DD-RSH-CAM gives an interstitial boron atom (B$_{i}$) in tungstenite (WS$_{2}$) in P6$_{3}$/mmc a minimum B–S interatomic distance in charge state +1 of 1.65 Å, a minimum B–S interatomic distance in charge state 0 of 1.67 Å and a minimum B–S interatomic distance in charge state -1 of 1.70 Å.

r2SCAN+rVV10 gives an interstitial boron atom (B$_{i}$) in wurtzite CdS a minimum B–S interatomic distance in charge state +3 of 1.84 Å and a minimum B–S interatomic distance in charge state +1 of 1.67 Å.

DD-RSH-CAM predicts that an interstitial boron atom (B$_{i}$) in 2H-MoS$_{2}$ has a minimum B–S interatomic distance in charge state +3 of 1.98 Å, a minimum B–S interatomic distance in charge state +1 of 1.87 Å and a minimum B–S interatomic distance in charge state -1 of 1.70 Å.